{"compound": "W", "space_group": "Im3̄m, #229", "system": "free-standing wire, 1.04 nm across and running along [110],, 24 atoms per repeat", "method": "DFT-r2SCAN", "remark": "magnetic here, unlike the bulk, perhaps spuriously; another spin state competes; another spin state is nearly tied, and may conduct very differently", "density of states at the Fermi level [states/(eV atom)]": 0.589}